Simulation summary

DD-r²SCAN predicts that Te on O's site in bixbyite In2O3 in Ia-3 (net spin 0 μB at charge +6 and 1 μB at charge +5, in a metastable form at charge +6) (remark: it has rearranged away from the named sites; a lower state was found; one charge is never the lowest (negative U); an unsure charge correction; one vibration describes it poorly; the host also self-traps holes; such barriers missed their lab check, and real ones can be far lower) has a classical capture barrier from the configuration-coordinate curves (hole capture at charge +5) of 0.00 eV.

DD-r²SCAN predicts that a substitutional Mn impurity at the Ga site neighboring a substitutional F impurity at the N site in wurtzite gallium nitride (spin-polarized, total moment 4 μB at charge state +2 and 5 μB at charge state +1) (remark: from an extrapolated curve; such barriers missed their lab check, and real ones can be far lower) has a classical capture barrier from the configuration-coordinate curves (hole capture at charge +1) of 0.02 eV.

HISS gives Ti in an interstitial position in zincblende gallium arsenide (spin-polarized, total moment 2 μB at charge state +2 and 3 μB at charge state +1) (remark: such barriers missed their lab check, and real ones can be far lower) a classical capture barrier from the configuration-coordinate curves (electron capture at charge +2) of 1.47 eV, a Marcus capture barrier (electron capture at charge +2) of 1.25 eV and a Marcus capture barrier (hole capture at charge +1) of 0.94 eV.

DFT-r2SCAN predicts that a substitutional K impurity at the Al site in wurtzite aluminum nitride in P63mc, No. 186 (spin-polarized, total moment 0 μB at charge state 0 and 1 μB at charge state -1) (remark: the spin is unsure; may be a broken-symmetry spin state; the carrier changes its orbital on the way; from an extrapolated curve; such barriers missed their lab check, and real ones can be far lower) has a classical capture barrier from the configuration-coordinate curves (hole capture at charge -1) of 0.34 eV.

HISS predicts that an O vacancy neighboring a substitutional S impurity at the O site in baddeleyite-type hafnia (at O sites with 3 Hf neighbors (average 2.08 Å) and 3 Hf neighbors (average 2.08 Å), spin moment 1 μB in the +3 charge state and 0 μB in the +2 charge state, with the +2 charge state in a metastable structure) (remark: it has rearranged away from the named sites; one charge is never the lowest (negative U); from an extrapolated curve; such barriers missed their lab check, and real ones can be far lower) has a classical capture barrier from the configuration-coordinate curves (electron capture at charge +3) of 1.90 eV.

DD-r²SCAN predicts that Mg on a lattice site neighboring Ge on a lattice site in diamond (carbon) (spin-polarized, total moment 0 μB at charge state 0 and 1 μB at charge state -1) (remark: it has rearranged away from the named sites; the carrier changes its orbital on the way; from an extrapolated curve; such barriers missed their lab check, and real ones can be far lower) has a classical capture barrier from the configuration-coordinate curves (electron capture at charge 0) of 0.12 eV.

DFT-HSE06 predicts that a substitutional Ag impurity at the Si site in 3C-silicon carbide (spin-polarized, total moment 2 μB at charge state +1 and 3 μB at charge state 0) (remark: such barriers missed their lab check, and real ones can be far lower) has a classical capture barrier from the configuration-coordinate curves (hole capture at charge 0) of 0.05 eV and a Marcus capture barrier (hole capture at charge 0) of 0.05 eV.

HISS gives a substitutional Ni impurity at the La site in A-lanthana (spin-polarized, total moment 6 μB at charge state +3 and 5 μB at charge state +2) (remark: the same atoms are lower as another defect; the spin is unsure; the host also self-traps holes; such barriers missed their lab check, and real ones can be far lower) a classical capture barrier from the configuration-coordinate curves (hole capture at charge +2) of 0.00 eV and a Marcus capture barrier (hole capture at charge +2) of 0.00 eV.

DFT-HSE06 gives interstitial N in HfZrO4 in Pc (net spin 0 μB at charge +5 and 1 μB at charge +4, in a metastable form at charge +4) (remark: one charge is never the lowest (negative U); an unsure charge correction; the carrier changes its orbital on the way; one vibration describes it poorly; a lower structure may be missing; from an extrapolated curve; such barriers missed their lab check, and real ones can be far lower) a classical capture barrier from the configuration-coordinate curves (electron capture at charge +5) of 0.00 eV.

DFT-r2SCAN predicts that Al on As's site in zinc-blende AlAs in F-43m (net spin 3 μB at charge +1 and 2 μB at charge 0) (remark: from an extrapolated curve; such barriers missed their lab check, and real ones can be far lower) has a classical capture barrier from the configuration-coordinate curves (electron capture at charge +1) of 0.95 eV and a classical capture barrier from the configuration-coordinate curves (hole capture at charge 0) of 0.08 eV.

DD-r²SCAN predicts that a substitutional Mo impurity at the Ga site in monoclinic gallium(III) oxide (4-fold O-coordinated Ga site, mean distance 1.84 Å, total magnetic moment 0 μB for q = +3 and 1 μB for q = +2, metastable configuration for q = +2) (remark: the host also self-traps holes; such barriers missed their lab check, and real ones can be far lower) has a classical capture barrier from the configuration-coordinate curves (hole capture at charge +2) of 0.21 eV and a Marcus capture barrier (hole capture at charge +2) of 0.17 eV.

DD-r²SCAN gives a substitutional vanadium impurity at the Ti site in tetragonal STO in I4/mcm, No. 140 (spin-polarized, total moment 1 μB at charge state 0 and 2 μB at charge state -1) (remark: depends on the cell's size; may include a distortion of the host itself; such barriers missed their lab check, and real ones can be far lower) a classical capture barrier from the configuration-coordinate curves (electron capture at charge 0) of 0.00 eV, a Marcus capture barrier (electron capture at charge 0) of 0.00 eV, a classical capture barrier from the configuration-coordinate curves (hole capture at charge -1) of 1.22 eV and a Marcus capture barrier (hole capture at charge -1) of 0.59 eV.

HISS predicts that Bi on a lattice site neighboring As on a lattice site in diamond-cubic germanium (spin-polarized, total moment 0 μB at charge state +2 and 1 μB at charge state +1) (remark: one charge is never the lowest (negative U); the pair isn't bound at some charges; such barriers missed their lab check, and real ones can be far lower) has a classical capture barrier from the configuration-coordinate curves (hole capture at charge +1) of 0.14 eV.

DFT-HSE06 predicts that a substitutional Sn impurity at the Si site neighboring a substitutional S impurity at the O site in α-quartz silica (net magnetization 1 μB (q = +3), 0 μB (q = +2), metastable geometry for q = +3) (remark: it has rearranged away from the named sites; one charge is never the lowest (negative U); an unsure charge correction; such barriers missed their lab check, and real ones can be far lower) has a classical capture barrier from the configuration-coordinate curves (hole capture at charge +2) of 0.23 eV and a Marcus capture barrier (hole capture at charge +2) of 0.23 eV.

DD-r²SCAN gives a substitutional Ni impurity at the Y site in bixbyite yttria (6-fold O-coordinated Y site, mean distance 2.28 Å, total magnetic moment 2 μB for q = -1 and 1 μB for q = -2, metastable configuration for q = -1) (remark: one vibration describes it poorly; a real capture probably passes through an excited state; such barriers missed their lab check, and real ones can be far lower) a classical capture barrier from the configuration-coordinate curves (electron capture at charge -1) of 0.10 eV.

DFT-HSE06 gives Sc on Al's site in α-Al2O3 in R-3c (net spin 0 μB at charge 0 and 1 μB at charge -1) (remark: such barriers missed their lab check, and real ones can be far lower) a classical capture barrier from the configuration-coordinate curves (electron capture at charge 0) of 0.10 eV.

DD-r²SCAN gives Ga on a lattice site neighboring B on a lattice site in c-silicon (spin-polarized, total moment 1 μB at charge state -1 and 0 μB at charge state -2) (remark: the pair isn't bound at some charges; the carrier changes its orbital on the way; from an extrapolated curve; such barriers missed their lab check, and real ones can be far lower) a classical capture barrier from the configuration-coordinate curves (electron capture at charge -1) of 0.21 eV, a Marcus capture barrier (electron capture at charge -1) of 0.48 eV and a Marcus capture barrier (hole capture at charge -2) of 0.12 eV.

DD-r²SCAN gives a substitutional vanadium impurity at the Hf site in zircon-type hafnium silicate (spin-polarized, total moment 1 μB at charge state 0 and 2 μB at charge state -1) (remark: the carrier changes its orbital on the way; from an extrapolated curve; such barriers missed their lab check, and real ones can be far lower) a classical capture barrier from the configuration-coordinate curves (hole capture at charge -1) of 0.86 eV.

DFT-HSE06 gives Ag on In's site in zinc-blende InP in F-43m (net spin 1 μB at charge -1 and 0 μB at charge -2) (remark: such barriers missed their lab check, and real ones can be far lower) a classical capture barrier from the configuration-coordinate curves (electron capture at charge -1) of 0.53 eV, a Marcus capture barrier (electron capture at charge -1) of 0.66 eV and a Marcus capture barrier (hole capture at charge -2) of 0.52 eV.

HISS gives C in an interstitial position in m-zirconium dioxide (net magnetization 1 μB (q = -1), 0 μB (q = -2), metastable geometry for q = -1) (remark: one charge is never the lowest (negative U); the host also self-traps holes; from an extrapolated curve; such barriers missed their lab check, and real ones can be far lower) a classical capture barrier from the configuration-coordinate curves (hole capture at charge -2) of 1.90 eV.

HISS predicts that a substitutional Zn impurity at the Ti site in anatase titanium dioxide in I41/amd, No. 141 (spin-polarized, total moment 1 μB at charge state -1 and 0 μB at charge state -2) (remark: one charge is never the lowest (negative U); the host also self-traps holes; such barriers missed their lab check, and real ones can be far lower) has a classical capture barrier from the configuration-coordinate curves (hole capture at charge -2) of 0.00 eV and a Marcus capture barrier (hole capture at charge -2) of 0.00 eV.

DFT-HSE06 predicts that H in an interstitial position neighboring a Si-on-N antisite in β-silicon nitride in P63/m, No. 176 (N site with Si coordination number 3 and average bond distance 1.74 Å, supercell moment 0 μB for charge 0, 1 μB for charge -1) (remark: one charge is never the lowest (negative U); one vibration describes it poorly; such barriers missed their lab check, and real ones can be far lower) has a classical capture barrier from the configuration-coordinate curves (electron capture at charge 0) of 0.08 eV, a Marcus capture barrier (electron capture at charge 0) of 0.07 eV and a Marcus capture barrier (hole capture at charge -1) of 2.24 eV.

DD-r²SCAN gives a vacancy of Sc in cubic Sc2O3 in Ia-3 (on the Sc site with 6 O neighbours at a mean 2.12 Å, net spin 0 μB at charge -1 and 1 μB at charge -2, in a metastable form at charge -2) (remark: one charge is never the lowest (negative U); a lower electronic state was found; the carrier changes its orbital on the way; one vibration describes it poorly; from an extrapolated curve; such barriers missed their lab check, and real ones can be far lower) a classical capture barrier from the configuration-coordinate curves (electron capture at charge -1) of 0.00 eV.

HISS gives Ti on B's site in BN in F-43m (net spin 1 μB at charge 0 and 2 μB at charge -1) (remark: such barriers missed their lab check, and real ones can be far lower) a classical capture barrier from the configuration-coordinate curves (electron capture at charge 0) of 0.06 eV and a Marcus capture barrier (electron capture at charge 0) of 0.06 eV.

DD-r²SCAN gives a substitutional F impurity at the O site in α-quartz germania in P3121, No. 152 (spin-polarized, total moment 0 μB at charge state +1 and 1 μB at charge state 0) (remark: one charge is never the lowest (negative U); one vibration describes it poorly; from an extrapolated curve; such barriers missed their lab check, and real ones can be far lower) a classical capture barrier from the configuration-coordinate curves (electron capture at charge +1) of 0.04 eV, a Marcus capture barrier (electron capture at charge +1) of 0.05 eV and a Marcus capture barrier (hole capture at charge 0) of 1.18 eV.

HISS predicts that Ag on Sn's site in rutile SnO2 in P42/mnm (net spin 1 μB at charge 0 and 2 μB at charge -1) (remark: such barriers missed their lab check, and real ones can be far lower) has a classical capture barrier from the configuration-coordinate curves (electron capture at charge 0) of 0.38 eV, a Marcus capture barrier (electron capture at charge 0) of 0.51 eV and a Marcus capture barrier (hole capture at charge -1) of 0.15 eV.